DFT-r2SCAN run on Ag5Pb2O6 (P-31m, #162), N atom occupying an O lattice site (NO), with 5.56% nitrogen finished: density of states within about 0.4 eV of the Fermi level = 0.077 states/eV per atom
rigid-ion Morse (force field) run on ordered Sn0.75Si0.25O2 (C2, #5) finished: bulk modulus = 156 GPa
PBE+D3(BJ) run on Cd2HgSSe2 (Imm2, #44) finished: calculated band gap = 0.2 eV
PET-OMat-S (machine-learned potential) run on delta-dinickel silicide (001), 3.5 Å thick layer finished: surface energy = 2.0 J/m2
DFT-PBEsol run on Cd3Hg3STe5 (Cm), Au substituting for Hg (site 1 of 3), 1 in 9 finished: lattice constant a = 16.77 Å, lattice constant b = 4.477 Å, lattice constant c = 10.75 Å, mean distance from the doped site to its 4 nearest neighbours = 2.652 Å, change in volume per atom = -1.072 %
DFT-PBEsol run on Sc2GaIn3N6 (C2/m) finished: mean electronic relative permittivity = 9.545, long-wavelength refractive index (mean over directions) = 3.090
HSE06@PBE run on SnZnSe2 (R3m) finished: calculated smallest direct gap = 0.701 eV
DFT-PBE run on ZrSnSe2S2, ultrathin sheet (remark: doubtful: it includes the strain energy of another functional's geometry) finished: energy of mixing from ZrSnSe4 and ZrSnS4 as such sheets = 21.01 meV/atom
PET-OMAD-S (machine-learned potential) run on ZrCuSiAs (100) (P4/nmm, #129), 7.3 Å thick layer finished: surface energy = 1.7 J/m2
DFT-PBE run on PbSbO2Br (I4mm), (100) surface, 5.9 Å film finished: electron affinity = 4.1 eV
DFT-r2SCAN run on ordered Sr3Al0.5In0.5N3 (P-6, #174) (remark: doubtful: it includes the strain energy of another functional's geometry) finished: formation energy = -0.8 eV/atom
PBE+D3 run on Si3GeC2 (Cc) (remark: doubtful: the gap is so narrow that the bands may be crossed or inverted) finished: calculated band gap = 0.1 eV
DFT-r2SCAN run on Hf2Mo2C3 (R3m, #160), neutral C vacancy defect (VC) (site 1 of 3), 28-site supercell finished: mean outward shift of the defect site's first shell of neighbours = -0.050 Å, largest shift of a host atom = 0.172 Å
DFT-PBE run on Ni3PtGeSi3 (Pm, #6) finished: density of states within about 0.4 eV of the Fermi level = 0.322 states/eV per atom, energy of mixing from Pt4GeSi3 and Ni4GeSi3 in the Pm structure = -2.952 meV/atom
PBE+D3(BJ) run on 4H-SnS2 (P63mc), sheet, 4 layers finished: cleavage energy = 0.3 J/m2
DFT-HSE06 run on tungsten disulfide, neutral S vacancy defect (VS) in a sheet, 36-site supercell finished: ionization potential = 6.1 eV
LAK run on PdRuSi (P-62m, #189) finished: magnetic moment = 0.3 μB/atom
DFT (LDA) run on Hf3S5Se (P3m1, #156), neutral Hf self-interstitial (Hf_i), 36-site supercell finished: largest spin moment on one atom = 0.001 μB
DFT-PBE run on ordered Al0.75In0.25As0.25Sb0.75 (R3m, #160) (remark: doubtful: it includes the strain energy of another functional's geometry) finished: energy of mixing from Al4AsSb3 and In4AsSb3 in the P-43m structure = 9.439 meV/atom
WC run on scandium aluminate (R3, #146), Zr atom occupying a Sc lattice site (ZrSc) (site 2 of 2), 1 out of 8 (remark: doubtful: it includes the strain energy of another functional's geometry) finished: substitution energy = 2.5 eV
r2SCAN+D3(BJ)-ATM run on In4AlGaN6 (Cm) finished: shear modulus (Hill average) = 71.84 GPa, Young's modulus (Hill average) = 187.6 GPa, highest zone-centre vibration of the computed cell = 703.2 cm⁻¹, energy of mixing from In2AlN3 and In2GaN3 in the Cm structure = 1.049 meV/atom, Poisson's ratio (Hill average) = 0.305, Vickers hardness (empirical estimate) = 10.85 GPa
DFT-PBE run on corundum-type Ti2O3 (R-3c), (0001) surface, 7.0 Å film finished: surface energy = 1.5 J/m2
DFT-PBE run on ordered Ga0.25In0.75N (P-43m, #215) finished: lattice constant a = 4.922 Å
DFT-PBE run on Cd2ZnS2Se (11-20) (P3m1, #156), 6.2 Å thick layer finished: mean distance to the nearest neighbour = 2.430 Å, distance between the film's outermost nuclei = 4.467 Å, shortest distance between two atoms = 2.274 Å